{"compound": "Ag at the Σ9 (114)[1-10] symmetric tilt grain boundary in bcc Mo", "system": "one solute atom per 0.84 nm²", "method": "RPBE", "remark": "the same calculation in r2SCAN missed its lab check", "ΔE_seg for the most stable segregation site, bulk Mo substitutional reference (negative = attractive) [eV]": -1.33}